LDA gives rutile TiO2 with 2 In for Ti and 1 Mo for Ti in 8 formula units (lowest arrangement found, stress-free, space group Imm2, the ideal rutile cell's axes a ≤ b, single domain at 0 K and fixed strain) (remark: the same calculation in r2SCAN+rVV10 missed its lab check; the cell is polar, so this may be a frozen ferroelectric's response; undoped rutile TiO2 comes out much too soft) a smallest eigenvalue of the static dielectric tensor of 20.2, a middle principal value of the diagonalised static permittivity tensor of 56.7 and a highest principal value of the static permittivity tensor of 102.